DFT results

With r²SCAN+rVV10, we obtain for lithium plutonium zirconium selenide (LiPuZrSe4) (No. 74) a magnitude of the spin contribution to the plutonium magnetic moment in the presence of SOC of 4.56 μ_B and a total spin magnetic moment with spin-orbit coupling of 4.84 μB per formula unit.

With DFT (r2SCAN), we obtain for lithium mercury rhodium fluoride (Li2HgRhF8) (No. 65) a magnitude of the spin contribution to the rhodium magnetic moment in the presence of SOC of 0.55 μ_B.

Calculations on NiPd4Pt intermetallic (No. 12) with DFT (r2SCAN) yield a magnitude of the spin contribution to the nickel magnetic moment in the presence of SOC of 1.25 μ_B, a magnitude of the spin contribution to the palladium magnetic moment in the presence of SOC of 0.31 μ_B, a magnitude of the spin contribution to the platinum magnetic moment in the presence of SOC of 0.31 μ_B and a total spin magnetic moment with spin-orbit coupling of 2.66 μB per formula unit.

With DFT (r2SCAN), we obtain for europium osmium iridium silicide (EuOsIrSi2) (No. 119) a magnitude of the spin contribution to the europium magnetic moment in the presence of SOC of 6.63 μ_B and a total spin magnetic moment with spin-orbit coupling of 6.75 μB per formula unit.

With DFT (r2SCAN), we obtain for W2Cr3Fe intermetallic (No. 166) a magnitude of the spin contribution to the chromium magnetic moment in the presence of SOC of 0.24 μ_B, a magnitude of the spin contribution to the iron magnetic moment in the presence of SOC of 2.38 μ_B and a total spin magnetic moment with spin-orbit coupling of 3.26 μB per formula unit.

Calculations on Rb2Gd2TeS3 (P3m1) with r²SCAN+rVV10 yield a magnitude of the spin contribution to the gadolinium magnetic moment in the presence of SOC of 6.95 μ_B.

Calculations on calcium plutonium bromide (CaPuBr6) (No. 148) with r²SCAN+rVV10 yield a magnitude of the spin contribution to the plutonium magnetic moment in the presence of SOC of 3.83 μ_B and a total spin magnetic moment with spin-orbit coupling of 3.86 μB per formula unit.

With r²SCAN+U, we obtain for bismuth magnesium iron oxide (BiMgFeO5) (No. 14) a magnitude of the spin contribution to the iron magnetic moment in the presence of SOC of 3.85 μ_B.

Calculations on strontium manganese tin selenide (Sr2MnSnSe5) (No. 36) with r²SCAN+rVV10 yield a magnitude of the spin contribution to the manganese magnetic moment in the presence of SOC of 4.15 μ_B.

Calculations on potassium lithium uranium oxide (KLi6UO6) (No. 166) with r²SCAN+U yield a magnitude of the spin contribution to the uranium magnetic moment in the presence of SOC of 0.84 μ_B and a total spin magnetic moment with spin-orbit coupling of 0.94 μB per formula unit.

Calculations on V12FeSn3 (Pmmm) with DFT (r2SCAN) yield a magnitude of the spin contribution to the iron magnetic moment in the presence of SOC of 2.06 μ_B and a total spin magnetic moment with spin-orbit coupling of 1.46 μB per formula unit.

Calculations on Li2Tl3NpF9 (P-3m1) with DFT (r2SCAN) yield a magnitude of the spin contribution to the neptunium magnetic moment in the presence of SOC of 2.45 μ_B and a total spin magnetic moment with spin-orbit coupling of 2.87 μB per formula unit.